First-principles data

Compound & Space group & Functional & Result \\
\hline
CrAlGe & F222 & DFT-r2SCAN & atomic volume 14 Å³ per atom \\
LaMn2GeP & I4mm & DFT-r2SCAN & shear modulus G 54.8 GPa; elastic modulus (E) 132 GPa; ν 0.20; mass density 6.25 g/cc; B 71.7 GPa; AU 0.44 \\
Ca-Rh-Zn compound CaRh4Zn8 & I4/mmm & DFT-r2SCAN & R at λ = 450 nm 43 %; R at λ = 550 nm 47 %; R at λ = 633 nm 54 %; R at λ = 650 nm 55 % \\
Cs4PtP2S8 & P-1 & r²SCAN+rVV10 & Pugh's ductility index (B/G) 1.87; longitudinal acoustic velocity 2.65 km/s; transverse acoustic velocity 1.48 km/s; vm 1.65 km/s; Debye temperature θD 158 K; minimum lattice thermal conductivity κ_min 0.32 W/m-K \\
Sr2V3O8(OH) & P2_1/m & r²SCAN+U & stiffness coefficient c46 4.4 GPa \\
Sc-Ag-Zn-In compound Sc4Ag2ZnIn & R-3m & DFT-r2SCAN & In 5s orbital occupancy per atom 1.3; centre of gravity of the occupied In 5s states with respect to the Fermi energy -5.98 eV; In 5p orbital occupancy per atom 3.0; centre of gravity of the occupied In 5p states with respect to the Fermi energy -2.18 eV \\
C4H10O6Zn & C2/c & r²SCAN+rVV10 & average Zn Bader charge 1.40 e; average H Bader charge 0.31 e; average C Bader charge 0.79 e; average O Bader charge -1.27 e \\
Hf2AlSi & P21/m & DFT-r2SCAN & calculated band gap 0.0 eV \\
Y-Mg-Cu compound YMgCu2 & Fm-3m & DFT-r2SCAN & λ at the reflectance dip 460 nm; reflectance at the dip 25 % \\
actinium manganese scandium oxide (Ac2MnScO6) & P4/mmm & r²SCAN+U & ε′(633 nm) 3.4; absorptive part ε2 of the complex permittivity for 633 nm light 0.31 \\
technetium chloride (TcCl3) & C2/m & DFT-HSE06 & calculated band gap 1.8 eV \\
La-Cu-Ga compound LaCuGa2 & Cmmm & DFT-r2SCAN & stiffness coefficient c44 57.3 GPa; stiffness coefficient c55 42.5 GPa; stiffness coefficient c66 62.5 GPa \\
V-Pt-In compound VPt6In & P4/mmm & DFT-r2SCAN & bulk modulus B 234 GPa \\
Sc-Ir compound ScIr7 & Fm-3m & DFT-r2SCAN & nearest-neighbour spacing d(Ir–Ir) 2.74 Å; shortest Sc–Ir distance 2.74 Å \\
Ta-Ru-Be compound TaRuBe & P-62m & DFT-r2SCAN & average Ta Bader charge 1.12 e; average Ru Bader charge -2.28 e; average Be Bader charge 1.15 e \\
VMn3Co4 & I4/mmm & DFT-r2SCAN & ε′(633 nm) 2.7; absorptive part ε2 of the complex permittivity for 633 nm light 33 \\